[DD-PBE0 on HSE06 geometries] monoclinic hafnium(IV) oxide, Ta_{Hf}, charge 0, spin 1/2, about C1 symmetry, nucleus: Hf with 7 O at 2.05 to 2.25 Å, 3.44 Å from the atom with the most spin (remark: hardly checked against measurements for such a metal; the isotropic part lacks core polarization): ¹⁷⁷Hf isotropic hyperfine parameter a_iso = 9.76 MHz, ¹⁷⁷Hf anisotropic hyperfine parameter b (A∥ = a + 2b) = 0.31 MHz